Rb2CaSe2O8 (R-3m) by revTPSS (remark: doubtful) => hole mass (harmonic mean over directions) 4.441 m_e